DFT results

When SrN2O6 (Pa-3) is calculated with r²SCAN+rVV10, the mean refractive index change per unit pressure is 11.60 10⁻³ per GPa, the max. stress optical coefficient (SOC) is 18.41 per TPa, the maximum acousto-optical figure of merit n⁶p²/(ρv³) for longitudinal sound waves is 6.60 10⁻¹⁵ s³/kg and the maximum n⁷p²/(ρv) for Brillouin scattering is 178.9 10⁻⁹ m² s/kg.
We ran PBEsol, for the best-conducting or the mean polarisation on CdHg2Sr (Fm-3m) (wavelength: 633, thickness: 10) and found that its lowest plasmon resonance energy (max-conductivity or avg. polarization) is 6.72 eV.
We ran r²SCAN+rVV10 on KSbBr4 (C2/c) and found that its theoretical band-gap energy is 3.0 eV.
We ran isotropic Eliashberg theory in PBEsol on AuSrGe3 (I4mm) and found that its isotropic Eliashberg Tc is 0.7 K.